Calculated properties

Cu [Fm3̄m, no. 225], non-close-packed step running along [112̄] on the (111) surface, no reconstruction, monolayer-high by PBEsol (remark: the same calculation in r2SCAN+rVV10 missed its lab check) -> step energy ratio β/β_B (per unit length, B = close-packed step with a triangular microfacet) 1.18, isolated-step energy per unit length (extrapolated from terrace widths of 5.0 to 12.6 Å) 138.8 meV/Å